Relaxed structures from a DFT study of the aqueous oxidation of the Si-Ge bond of Si(OH)2-Ge on an edge of a ten-atom cage cut from silicon and capped with H, as on a (100) face, with Si elsewhere (a cluster model of SiGe) by H2O2; 3 further explicit waters, multistep oxidation

They can include metastable forms and fragments. Learned potentials proposed many of the starting structures.

The reactants' complex (1 Ge, 24 H, 7 O and 9 Si atoms, singlet), relaxed in B3LYP-D4 in a continuum of water:
41
pbc="F F F"
O 0.213 -1.512 2.005
Si 0.48 -1.343 0.372
O 0.417 -2.855 -0.278
Si 2.622 -0.476 -0.058
Si 2.984 -0.543 -2.377
Si 1.362 0.738 -3.491
Si 1.562 2.959 -2.755
Si 1.177 3.092 -0.442
Si 2.715 1.742 0.709
Si -1 2.346 0.002
Ge -1.193 0.052 -0.655
Si -0.797 -0.055 -3.017
O -2.8 -2.809 2.203
O -1.688 -3.128 3.061
O -2.118 -3.719 -0.297
O -0.551 0.578 3.523
O -3.113 -0.205 2.698
H 0.01 -0.706 2.548
H -0.496 -3.254 -0.337
H 3.654 -1.293 0.645
H 2.936 -1.955 -2.847
H 4.334 -0.003 -2.702
H 1.614 0.681 -4.961
H 2.928 3.466 -3.07
H 0.582 3.825 -3.469
H 1.333 4.507 0.008
H 4.09 2.281 0.517
H 2.414 1.78 2.168
H -1.98 3.173 -0.755
H -1.304 2.503 1.451
H -2.623 -0.459 -0.353
H -1.795 0.771 -3.754
H -0.935 -1.46 -3.492
H -2.956 -1.833 2.378
H -0.937 -2.624 2.647
H -2.603 -3.216 -0.968
H -2.432 -3.359 0.569
H -0.248 1.466 3.276
H -0.348 0.488 4.468
H -3.272 0.221 1.841
H -2.237 0.137 2.99

The products' complex (1 Ge, 24 H, 7 O and 9 Si atoms, singlet), relaxed in B3LYP-D4 in a continuum of water:
41
pbc="F F F"
O 0.534 -1.69 -1.511
Si 0.559 -1.422 0.11
O 1.738 -2.272 0.867
Si -1.503 -2.075 1.005
Si -2.073 -0.716 2.835
Si -2.649 1.494 2.268
Si -4.197 1.535 0.501
Si -3.375 0.335 -1.344
Si -3.117 -1.9 -0.684
Si -1.39 1.333 -2.105
Ge 0.176 1.759 -0.33
Si -0.792 2.767 1.615
O 0.83 0.18 0.38
O 4.35 0.028 -1.007
O 3.311 0.817 1.366
O 2.342 -0.23 -2.867
O 4.053 -2.628 -0.447
H 1.191 -1.185 -2.065
H 2.609 -2.419 0.405
H -1.439 -3.489 1.475
H -3.248 -1.313 3.531
H -0.946 -0.691 3.81
H -3.262 2.132 3.471
H -5.481 0.921 0.941
H -4.472 2.948 0.119
H -4.369 0.409 -2.455
H -2.727 -2.743 -1.847
H -4.441 -2.383 -0.198
H -1.731 2.692 -2.615
H -0.761 0.568 -3.211
H 1.454 2.461 -0.839
H 0.244 2.819 2.682
H -1.217 4.157 1.294
H 2.387 0.582 1.11
H 5.191 0.457 -1.224
H 4.049 0.418 -0.144
H 3.289 1.772 1.529
H 2.722 -0.689 -3.631
H 3.097 -0.098 -2.244
H 4.296 -1.696 -0.674
H 4.767 -2.944 0.128

An intermediate (1 Ge, 24 H, 7 O and 9 Si atoms, singlet), relaxed in B3LYP-D4 in a continuum of water:
41
pbc="F F F"
O 2.495 2.124 -0.309
Si 1.25 1.103 -0.793
O 1.4 0.408 -2.348
Si -0.741 0.915 0.499
Si -1.825 -1.145 0.188
Si -0.614 -2.931 1.107
Si -0.311 -2.537 3.402
Si 0.886 -0.547 3.748
Si -0.318 1.221 2.791
Si 2.944 -0.647 2.636
Ge 2.49 -0.823 0.29
Si 1.472 -2.984 0.045
O 0.325 2.481 -1.619
O 1.084 3.138 -2.692
O -3.995 1.709 -1.693
O -1.771 2.023 -2.988
O -0.821 -0.199 -3.804
H 2.389 3.049 -0.585
H 2.049 -0.305 -2.441
H -1.766 1.954 0.17
H -2.039 -1.389 -1.268
H -3.175 -1.076 0.819
H -1.376 -4.202 0.921
H 0.425 -3.681 4.014
H -1.635 -2.451 4.082
H 1.044 -0.311 5.214
H 0.424 2.499 2.993
H -1.629 1.367 3.488
H 3.752 -1.787 3.161
H 3.71 0.597 2.94
H 3.899 -0.996 -0.371
H 1.262 -3.31 -1.397
H 2.295 -4.09 0.616
H -0.991 2.252 -2.348
H 1.353 2.373 -3.239
H -3.869 1.884 -0.746
H -4.682 2.334 -1.976
H -2.634 1.917 -2.459
H -1.505 1.103 -3.37
H -1.271 -0.953 -3.39
H 0.019 -0.083 -3.29

An intermediate (1 Ge, 24 H, 7 O and 9 Si atoms, singlet), relaxed in B3LYP-D4 in a continuum of water:
41
pbc="F F F"
O 1.917 -2.008 -1.001
Si 0.947 -0.648 -0.715
O 0.193 -1.73 0.792
Si -1.204 -0.512 -1.666
Si -1.301 1.552 -2.781
Si -0.906 3.333 -1.301
Si -2.56 3.27 0.366
Si -2.446 1.239 1.541
Si -2.847 -0.497 0.009
Si -0.337 1.107 2.562
Ge 1.372 1.109 0.883
Si 1.195 3.207 -0.256
O 1.858 -0.248 -3.22
O 1.781 0.392 -1.902
O 1.877 -2.232 2.755
O -0.92 -3.987 -0.06
O 3.799 -2.699 0.899
H 2.436 -1.933 -1.818
H -0.199 -2.607 0.515
H -1.499 -1.612 -2.632
H -2.638 1.757 -3.409
H -0.3 1.59 -3.888
H -1.023 4.621 -2.049
H -3.907 3.416 -0.256
H -2.375 4.412 1.307
H -3.511 1.228 2.588
H -4.19 -0.256 -0.596
H -2.918 -1.808 0.712
H -0.25 -0.096 3.433
H -0.181 2.299 3.445
H 2.765 0.984 1.55
H 2.288 3.392 -1.249
H 1.286 4.338 0.713
H 1.358 0.378 -3.775
H 3.156 -2.513 0.174
H 2.081 -1.421 3.247
H 0.811 -1.919 1.565
H -1.831 -4.049 0.269
H -0.488 -4.8 0.248
H 4.033 -3.634 0.799
H 2.678 -2.414 2.2
